Simulation summary

ordered GaAs0.2Sb0.8 (Cm) was studied in HISS+SOC, where its theoretical band gap equals 0.93 eV. Experimentally, GaAs0.2Sb0.8 (alloy, F-43m) has a band gap of 0.68 eV (polycrystal, 300 K, optical).

Within HSE03, HfW2N (Cmmm) is found to have a theoretical band gap of 0.00 eV.

CaAg2GeS4 (I222) (ε_[100] = +1.5%, uniaxial) was studied in GW (G0W0@HSE06), where its theoretical band gap equals 1.55 eV.

Within r²SCANh, Sc2Pt2BiSb (P-4m2) is found to have a theoretical band gap of 0.57 eV.

Within PBEsol, InAlPSb (P3m1) (using the InAlAsSb cell parameters) is found to have a theoretical band gap of 0.00 eV.

Within HSE06, Pb5SnS4Se2 (P-3m1) ((11-20) plane strained biaxially by +1.2%) is found to have a theoretical band gap of 0.59 eV.

MoCu3Zn2 (P4/mmm) was studied in LDA (VWN), where its theoretical band gap equals 0.00 eV.

VFe4Pd (F-43m) was studied in rev-vdW-DF2 (remark: doubtful), where its theoretical band gap equals 0.00 eV.

ordered Ba1.5Ca0.5Mg (P4/mmm) was studied in rVV10+U, where its theoretical band gap equals 0.00 eV.

TiSnS2Te2 (C2) (on the lattice of WSnS2Te2) was studied in B3LYP, where its theoretical band gap equals 1.40 eV.

Within HSE06, TlInZnSiTe4 (I222) (ε_[100] = +1%, uniaxial) is found to have a theoretical band gap of 0.62 eV.

Within PBEsol, TaTiPd2 (P4mm) is found to have a theoretical band gap of 0.00 eV.

WRh3 (P63/mmc) was studied in HISS+SOC, where its theoretical band gap equals 0.00 eV.

Within HSE06, CaAuO2 (C2/m) is found to have a theoretical band gap of 2.19 eV.

HfZrTi2Si4 (Pm) was studied in HISS+SOC, where its theoretical band gap equals 0.00 eV.

Within HISS, VCu3Zn2 (P4/mmm) is found to have a theoretical band gap of 0.00 eV.

WTaSi2 (P-6m2) (on the lattice of WMoSi2) was studied in BEEF-vdW, where its theoretical band gap equals 0.00 eV.

ZnS (P3m1) (sheared by +3.6% between the [0001] and [1-100] axes) was studied in LDA, where its theoretical band gap equals 1.86 eV. Measurements on unstrained ZnS (sphalerite, F-43m) find a band gap of 3.7 eV (0 K).

Hf2ZrGa3Al6 (Fmmm) (+1.6% biaxial strain in the (001) plane) was studied in r²SCAN+SOC, where its theoretical band gap equals 0.00 eV.

CuBiSe2 (R3m) was studied in PBE0 (remark: doubtful), where its theoretical band gap equals 1.28 eV.

Within PBE0, Cs2BaCl4 (I4/mmm) is found to have a theoretical band gap of 6.61 eV.

Within HSEsol, LaCu2P2 (I4/mmm) is found to have a theoretical band gap of 0.00 eV.

Within r²SCAN+rVV10, B33 HfNi (Cmcm) is found to have a theoretical band gap of 0.00 eV.

Ti3PtSe8 (P-3m1) was studied in BEEF-vdW (remark: doubtful: it relaxed to a cell whose proportions differ from the given one's by over 8%), where its theoretical band gap equals 0.00 eV.

Zr2Ti2CN (Cmmm) was studied in HSE06, where its theoretical band gap equals 0.00 eV.

Pt2AuAg3 (P4/mmm) (at a pressure of 3 GPa) was studied in HSE06, where its theoretical band gap equals 0.00 eV.

BaSrMg (F-43m) (on the lattice of BaSrIn) was studied in HSE06, where its theoretical band gap equals 0.00 eV.

Within HSE06, CsHF (C2/m) (ε_[100] = +1.5%, uniaxial) is found to have a theoretical band gap of 7.29 eV.

SiC (Imm2) (at a pressure of 15 GPa) was studied in evGW0@r²SCAN, where its theoretical band gap equals 1.21 eV. Experimentally, SiC (hexagonal, P63mc) at ambient pressure has a band gap of 2.99 eV (indirect).

Within PBE0, ZrS2 (R-3m) (-1% biaxial strain in the (0001) plane) is found to have a theoretical band gap of 2.22 eV. Experimentally, unstrained ZrS2 (C6, P-3m1) has a band gap of 1.68 eV (indirect).

ordered Y2Se1.5S1.5 (Pmc21) (using the La4Se3S3 cell parameters) was studied in rev-vdW-DF2 (remark: doubtful: a control may not isolate what it is meant to, or may not be quite as described), where its theoretical band gap equals 1.10 eV.

In2B3AsBi4 (R3m) was studied in vdW-DF-cx, where its theoretical band gap equals 0.00 eV.